| Formula | Case | Functional | Remark | Effective coordination number of P | Mean bond length of P [Å] | Effective coordination number of O | Mean bond length of O [Å] |
|---|---|---|---|---|---|---|---|
| tetragonal (P42/nmc) Hf0.5Zr0.5O2 with La on 3.12% of the cation sites and P on 3.12% of the cation sites | stress-free, one quasi-random Hf15Zr15LaPO64 cell | r2SCAN+rVV10 | the tetragonal cell is distorted, and is tetragonal only on average | 4.0 | 1.561 | 3.1 | 2.105 |